| crystal | case | theory | remark | ⟨a⟩ along the easiest percolating path [Å] |
|---|---|---|---|---|
| one hydrogen atom introduced into the amorphous W2C structure | average over structural realizations | r2SCAN on a learned potential's geometries | a learned potential made the glass | 1.6 |